First-principles data

amorphous InGaZnO4 (cooled at 270 K/ps), In atom (neighbours O at 2.06, 2.08, 2.14, 2.19 and 2.23 Å; nearest metal Zn at 3.06 Å; 5.03 Å from the defect) at interstitial H (charge 0; as H on metal; nearest metals Zn at 1.7 Å, Zn at 1.7 Å, Zn at 2.6 Å, Zn at 2.7 Å and Zn at 3.0 Å) by HSE06 on r2SCAN geometries (remark: a learned potential made the glass; this form is never the stable one in HSE06) -> spin-up minus spin-down s-electron count in the atomic PAW sphere -0.001 electrons, on-site p spin magnetisation within the PAW radius 0.000 electrons, l = 2 spin population in the atom's PAW augmentation sphere 0.000 electrons
hcp Ru(10-12) with a flat, clean surface, cut with its top layer 0.53 Å above the next, primitive surface cell by r²SCAN -> Δd12/d12 1.2 %
α-cristobalite SiO2(101) with 4.9 single silanols per nm², N atom (in C12H34HfN4; bonded to 2 C and Hf; one of 2 alike) of reacted Hf(NEtMe)4 (turned into C12H34HfN4 (with H2 from the slab, on O)), coverage 0.61 per nm² by HSE06 ΔSCF on r2SCAN+rVV10 geometries (remark: not checked against measurements; other products may be lower) -> ΔBE(N 1s) relative to N bonded to 2 C and 1 Hf in Hf(NEtMe)4(g) 1.04 eV
diamond cubic Si (space group Fd-3m), interstitial Mo, net spin 1 μB at charge +1 and 0 μB at charge 0 by DD-r2SCAN + one-dimensional multiphonon theory with HSE06 coupling (remark: from an extrapolated curve; other routes probably dominate; such values missed their lab check badly, and real capture can be far faster) -> σp(T = 300 K) for direct multiphonon capture of a hole at a defect of charge 0 2.3e-16 cm²
Mo(110) with half a monolayer of O adsorbed at three-fold hollows in a (2×1) pattern, Hf atom (in C9H17HfN2; bonded to 2 N and 5 C, and to 2 O of the surface) of reacted HfCp(NMe2)3 (split into C9H17HfN2 (on Mo and O) and C2H6N (on Mo)), areal coverage of 0.89 per square nanometer by RPBE ΔSCF on r2SCAN+rVV10 geometries (remark: its lab check passed, but had no case like this; its calibration, in a metal, may not carry over; other products may be lower; less sure for a transition metal in a compound) -> binding energy of the Hf 4f7/2 photoemission line (zero at the Fermi level, calibrated using one measured line) 15.86 eV
fluorinated bixbyite In2O3(111), with 3.4 bridging F per nm², after adsorbing 1.1 HF per nm², removal of one surface atom as InF3(g), 1.78 nm² cell by RPBE//r2SCAN+rVV10 (remark: not checked against measurements; a rebuilt layer, which a real surface needn't reach; an upper bound) -> removal energy at the easiest site found, with any ligands taken from the surface 3.35 eV
hydroxylated (-111) surface of monoclinic HfO2 with 2.3 terminal and 2.3 bridging OH groups per nm², surface O atom (bonded to 3 Hf, and to C of the adsorbate; 1.5 Å below the adsorbate-free surface's top heavy atom) beside intact adsorbed CO2, areal coverage of 0.76 per square nanometer by PBEsol ΔSCF on r2SCAN+rVV10 geometries (remark: its lab check passed, but had no case like this; at best metastable, as a reacted form is lower) -> O 1s XPS peak position on a binding-energy scale zeroed at the adsorbate-free surface's vacuum level and calibrated with one measured line 537.28 eV, ΔEB(O 1s) relative to the substrate line 1.94 eV
defect complex of an oxygen vacancy and an added nitrogen atom near the a-Al2O3/a-InGaZnO4 heterointerface, depth in a-Al2O3 = 5.1 Å, relative to interface 2 by HSE (remark: one site in one model; includes a wider rearrangement of the stack; an unsure charge correction; this method missed its lab check) -> ε(+4/+2) − E_VBM, a-InGaZnO4 1.79 eV